Calculated properties

C2H8BrN [C2/c, No. 15] / r²SCAN+rVV10 / electric field gradient V_zz at N 2.34 ×10²¹ V/m² / EFG asymmetry parameter η at the N site 0.95 / N quadrupolar coupling constant C_Q (absolute value) 1.16 MHz / N NQR frequency ν_NQR (highest line) 1.14 MHz / electric field gradient V_zz at Br -4.54 ×10²¹ V/m² / EFG asymmetry parameter η at the Br site 0.24
La2Pd4AlGe3 [P-4m2, No. 115] / r2SCAN meta-GGA / ε″ (interband, 0.5 eV) 85 / ε″ (interband, 0.75 eV) 42 / ε″ (interband, 1 eV) 24 / ε″ (interband, 1.25 eV) 18 / ε″ (interband, 1.5 eV) 16 / ε″ (interband, 2 eV) 13
MgPd7As2Te2 [I4/mmm] / r2SCAN meta-GGA / D(E_F) 0.41 per eV per atom
LaMg2Ge [P4/mmm, No. 123] / r2SCAN meta-GGA / average QTAIM charge of La 1.04 e / average QTAIM charge of Mg 0.51 e / average QTAIM charge of Ge -2.07 e
EuCl3·6H2O [P2/c, No. 13] / r²SCAN+rVV10 / opposite-spin valence band edge below the VBM 0.09 eV / E_CBM(opposite spin) − E_CBM 3.85 eV
LaAg8Al4 [I4/mmm, No. 139] / r2SCAN meta-GGA / La 5d orbital occupancy per atom 2.4 / La 5d-band center vs. E_F (occupied states) -2.31 eV / La 4f orbital occupancy per atom 0.1 / La 4f-band center vs. E_F (occupied states) -2.44 eV / Ag 4d orbital occupancy per atom 9.8 / Ag 4d-band center vs. E_F (occupied states) -5.27 eV
Re2O4Cl5 [P-1, No. 2] / r²SCAN+rVV10 / hole effective mass at 2° from [01−1] 19 m_0
Cs8HfMo6O24 [C2/m, No. 12] / r2SCAN meta-GGA / effective mass of holes at 5° to the c-axis 35 m_0
Nb3SnC2 [P6_3/mmc, No. 194] / r2SCAN meta-GGA / heat of formation -0.53 eV atom⁻¹
CrPdAl2 [P4/mmm, No. 123] / r2SCAN meta-GGA / mean interband ε″ (800–2500 nm) 15
HgGeTeO6 [P312, No. 149] / r2SCAN meta-GGA / heat of formation -1.17 eV atom⁻¹
Sr4SnN4 [P-1] / r2SCAN meta-GGA / electron effective mass m* along a direction tilted 5° from the reciprocal axis a* 0.26 m_0 / conduction-band effective mass at 9° from the normal to the (001) plane 0.27 m_0 / m_e* at 4° from b 0.31 m_0